Computed values

Task: estimate the TASK on r2SCAN+rVV10 geometries result for an orthorhombic (Pca2_1) Hf0.5Zr0.5O2(001) ferroelectric capacitor with Ta-terminated TaN(111) electrodes at zero bias (8 cation planes thick, ordered alloy, rock-salt TaN strained to fit the film, abrupt single-domain model, polarization counted from cubic fluorite, with 1/2 O removed and 1/2 F added for each outermost cation at its top interface, at the bottom electrode) (remark: the same calculation in r2SCAN+rVV10 missed its lab check; an electrode reconstructed; includes any change in the interface's bonding).
Answer: electron barrier with polarization pointing away from the electrode minus that with it pointing toward the electrode -0.99 eV

Task: estimate the PBEsol on r2SCAN+rVV10 geometries result for a shorted capacitor of polar (Pca21) HfO2 (001) between Ti-ended TiN(111) electrodes (8 cation planes thick, rock-salt TiN strained to fit the film, abrupt single-domain model, polarization counted from cubic fluorite, with 1/2 O removed and 1/2 F added for each outermost cation at its top interface, at the bottom electrode) (remark: the same calculation in r2SCAN+rVV10 missed its lab check; includes any change in the interface's bonding).
Answer: electron barrier with polarization pointing away from the electrode minus that with it pointing toward the electrode -0.22 eV

Task: estimate the LDA on r2SCAN+rVV10 geometries result for a shorted capacitor of polar (Pca21) ZrO2 (001) between Ti-ended TiN(111) electrodes (8 cation planes thick, rock-salt TiN strained to fit the film, abrupt single-domain model, polarization counted from cubic fluorite, with 1/2 F added for each outermost cation at its top interface, at the top electrode) (remark: the same calculation in r2SCAN+rVV10 missed its lab check; a band edge is near the Fermi level in r2SCAN+rVV10, so carriers may spill into the film; electrons in the film probably pin an interface's barrier; includes any change in the interface's bonding).
Answer: electron barrier with polarization pointing away from the electrode minus that with it pointing toward the electrode -0.08 eV

Q: What does LDA on r2SCAN+rVV10 geometries give for an orthorhombic (Pca2_1) ZrO2(111) ferroelectric capacitor with Ru(0001) electrodes at zero bias (6 cation planes thick, hcp Ru strained to fit the film, abrupt single-domain model, polarization counted from cubic fluorite, with 1/2 H added for each outermost cation at its top interface, at the top electrode) (remark: the same calculation in r2SCAN+rVV10 missed its lab check; includes any change in the interface's bonding)?
A: The electron barrier with polarization pointing away from the electrode minus that with it pointing toward the electrode is -0.03 eV.